orthorhombic Ti3Ir2NiIn2Al(010) surface in Amm2, 19.0 Å thin film; PBEsol; surface energy: 1.98 J/m²
monoclinic calcium metavanadate(001) surface in C2/c, 11.1 Å thin film; HSE06; surface energy: 0.57 J/m²
tetragonal Nb-Mo-Co compound Nb5Mo4Co(110) surface in P4/mmm, 6.8 Å thin film; r2SCAN; surface energy: 2.60 J/m²
tetragonal Zr-Fe compound Zr3Fe(110) surface in P4/mmm, 9.0 Å thin film; MS-B86bl (remark: doubtful: it includes the strain energy of another functional's geometry); surface energy: 1.60 J/m²
tetragonal Ba-Mg-Cu compound BaMgCu(100) surface in P4/nmm, 10.8 Å thin film; SG4 (remark: doubtful: it includes the strain energy of another functional's geometry); surface energy: 0.69 J/m²
hexagonal Mn-Ni-Sn compound MnNiSn(11-20) surface in P63/mmc, 4.3 Å thin film; PBEsol; surface energy: 1.30 J/m²
trigonal SnGe3C2(11-20) surface in P3m1, 3.6 Å thin film; r²SCAN+D3(BJ)+SOC (remark: doubtful: it includes the strain energy of another functional's geometry); surface energy: 0.97 J/m²
tetragonal Ti-Ni compound TiNi4(110) surface in I4/m, 7.9 Å thin film; MS1 (remark: doubtful: it includes the strain energy of another functional's geometry); surface energy: 2.62 J/m²
hexagonal Ir-Pd compound IrPd5(11-20) surface in P-6m2, 8.2 Å thin film; r²SCAN+SOC (remark: doubtful: it includes the strain energy of another functional's geometry); surface energy: 1.87 J/m²
Cd2Hg3S3Se2 in Imm2, (010) surface, 4.2 Å film; HSE06; surface energy: 0.18 J/m²
Sc4Pt3Ga in R-3m, (11-20) surface, 9.3 Å film; PBEsol; surface energy: 1.30 J/m²
Ti3Ga in Pm-3m, (111) surface, 6.9 Å film; LDA (remark: doubtful: it includes the strain energy of another functional's geometry); surface energy: 2.23 J/m²
monoclinic Sn2SiGe2(010) surface in C2/m, 3.8 Å thin film; r²SCAN+rVV10 (remark: doubtful: it includes the strain energy of another functional's geometry); surface energy: 0.61 J/m²
Hf2CrIn in P4/mmm, (110) surface, 4.6 Å film; r2SCAN (remark: doubtful: the cells may be in different spin or electronic states, so their differences needn't come from the stated change); surface energy: 1.86 J/m²
tetragonal tantalum niobium silicide (TaNb2Si2) in P4/mbm, (100) face, 13.4 Å thin film; LDA (remark: doubtful: it includes the strain energy of another functional's geometry); surface energy: 2.82 J/m²
tetragonal Ta-Nb-Mo compound TaNb4Mo5(110) surface in P4/mmm, 9.0 Å thin film; HISS (remark: doubtful: it includes the strain energy of another functional's geometry); surface energy: 3.02 J/m²